Computed values

An O atom (bonded to 1 In, 1 Ga and 1 Zn at 1.83 to 2.09 Å) (the lower in coupling of 2 such) in amorphous InGaZnO4 of low density (4.75 g/cm³) (defect-free, quenched sample 7) was studied in LAK on r²SCAN geometries (remark: such values missed their lab check; a learned potential made the glass), where its ¹⁷O NMR quadrupolar coupling parameter C_Q equals 3.64 MHz.

Within RPBE//rev-vdW-DF2, the dissociation of adsorbed CH₃CH₂CH₂C into adsorbed CH₃CH₂CHC and H on Rh(211) (remark: not checked against measurements) is found to have an energy of reaction with all species adsorbed separately of -0.13 eV.

Within rev-vdW-DF2//r²SCAN+rVV10, the reaction RuCp2 → C10H9Ru* + H* (by C-H scission, on the surface's metal atoms; RuCp2 = bis(cyclopentadienyl)ruthenium) at a full inhibitor layer of butanethiol (bound by BuSH → C4H9S* + ½ H2; 5.6 per nm²) on bare TiN(100) (1.78 nm² cell) (remark: not checked against measurements; from a constrained structure, not a true saddle; the inhibitors move aside, over an unknown barrier; the reference layer relaxed to a lower form) is found to have a saddle-point energy relative to the isolated reactants of 5.69 eV, an activation energy from the adsorbed state of 6.08 eV and a change in transition-state energy on inhibition, inhibited minus uninhibited, most favourable site on each surface of 4.85 eV.

CF₂ on a-SiO₂ with 2.1 OSiMe3 and 2.1 OH per nm² (undissociated, 0.69 molecules/nm²) was studied in RPBE-D3//r²SCAN+rVV10 (remark: not checked against measurements; one small patch, and a learned potential made the glass; the surface is metastable, as it has a lower form; at best metastable, as a reacted form is lower in r2SCAN+rVV10), where its adsorption energy E_ads (negative = exothermic) equals -0.16 eV.

Within scalar-relativistic LDA, an isolated pair of neutral Pd and Ir atoms (lowest electronic state found, head-on collision, by centre-of-mass energy) (remark: not checked against measurements) is found to have a distance of closest approach at 300 eV of 0.963 Å, a distance of closest approach at 1000 eV of 0.735 Å and a distance of closest approach at 3000 eV of 0.541 Å.

The recoil ejection of O from the surface of fluorinated monoclinic ZrO2(-111), with 18.0 F per nm² (kick along the outward normal to the O atom, which has 3 O-Zr bonds to the surface and lies 1.89 Å below the highest atom, 1.33 nm² cell at 0 K) was studied in RPBE on r²SCAN geometries (remark: not checked against measurements), where its frozen-geometry removal energy E_rem of neutral O equals 8.74 eV.

Within RPBE//rev-vdW-DF2, the reaction Al(N(CH3)3)* → Al* + N(CH3)3* on Al-terminated θ-CuAl2(001) (remark: this method puts whole depositions too far uphill) is found to have an energy of reaction with all species adsorbed separately of 0.09 eV.

Within ωB97M-V/SMD//B3LYP-D4, the breaking of the Si-O bond in a cluster model of SiO₂, Si(OH)₃-OSi(OH)₃, on reaction with OH⁻ in the aqueous phase (1 M etchant, 4 more waters treated explicitly, associative channel) (remark: this method missed its lab check) is found to have a Gibbs energy of activation at 25 °C taken as the largest increase from the reactants or any preceding minimum of 65.3 kJ mol⁻¹, a log10 of the per-bond transition state theory rate in s⁻¹ at 25 °C in 1 M etchant of 1.3 and a log_10 of the per-bond second-order Eyring rate constant (M⁻¹ s⁻¹) at 25 °C in the dilute limit of 8.0.